DFT results

Crystal  Space group  Theory  Remark  Harmonic mean of the directional hole effective masses [m_0]
CsLaSe2O8  P-3m1  r2SCAN  doubtful  2.826